Computed values

| Formula | Symmetry | System | Functional | Theoretical band gap [eV] |
|---|---|---|---|---|
| trigonal HfZrCrN3 | P3m1, trigonal | - | PBE | 0.00 |
| trigonal Cd3Se2Te | P3m1, trigonal | +3% biaxial strain in the (0001) plane | GLLB-SC | 0.80 |
| monoclinic HfZr2TiN4 | C2/m, monoclinic | -1% uniaxial strain along [001] | PBEsol | 0.00 |
| hexagonal Pd2Ge | P6_3/mmc, hexagonal | at 7.5 GPa | PBE | 0.00 |